Calculated properties

elementary step SiCl3CH3* + * → CH3* + SiCl3* on Mo(110); harmonic transition-state theory on r2SCAN+rVV10//rev-vdW-DF2 (remark: the same calculation in rev-vdW-DF2 missed its lab check on barriers; the path may rise further; only an estimate, as no saddle converged; further bonds break past the saddle); log10 of the forward rate constant in s⁻¹ at 200 °C 10.7; log10 of the forward rate constant in s⁻¹ at 300 °C 10.9; log10 of the forward rate constant in s⁻¹ at 400 °C 11.1; log10 kb (s⁻¹ per site, unit coverages) at 300 °C -4.0; log10 of the fraction of gas-phase collisions with the surface that lead to reaction at 300 °C 0.0
cyclo[C(CH(CH2)(CH3))CHCC(CH3)(O)CHCH]* → cyclo[C(CH(CH2)2)CHCC(CH3)(O)CHCH]* + H* on Ru(10-15); harmonic transition-state theory on RPBE//rev-vdW-DF2; log10 of the forward rate constant in s⁻¹ at 200 °C 1.6; log10 of the forward rate constant in s⁻¹ at 300 °C 3.5; log10 of the forward rate constant in s⁻¹ at 400 °C 4.8; log10 kb (s⁻¹ per site, unit coverages) at 300 °C 6.2